{"compound": "Sn₇C₃", "space_group": "Imm2, No. 44", "method": "r2SCAN", "density [g/cm³]": 6.327, "mean distance to the nearest neighbour [Å]": 2.342, "lattice constant a [Å]": 3.545, "lattice constant b [Å]": 3.559, "lattice constant c [Å]": 36.07, "mean distance from the Sn site to its first shell of neighbours [Å]": 2.623}
{"compound": "RuAsP", "space_group": "Pmn2₁, No. 31", "system": "(001)-plane biaxial strain: +3%", "method": "r2SCAN", "longest distance from Ru to its first shell of neighbours [Å]": 2.554, "strain normal to the (001) plane [%]": -0.949}
{"compound": "Ge₅Si₂C", "space_group": "P3m1, No. 156", "system": "uniaxial strain ∥ [112̄0]: -0.75%", "method": "HSE06", "volume [Å³ per atom]": 19.2}
{"compound": "ZrTi₂Si₆", "space_group": "C222, No. 21", "method": "WC", "density of states within about 0.2 eV of the Fermi level [states/eV per atom]": 0.432}